gupeiite (triiron silicide); HSEsol; total magnetic moment per atom 2.0 Bohr magnetons per atom [lab value: saturation moment per atom 1.15 μB (D0_3, polycrystal, 300 K, MPMS magnetometry)]
V5Si3 (I4/mcm); optB88-vdW; total magnetic moment per atom 0.0 Bohr magnetons per atom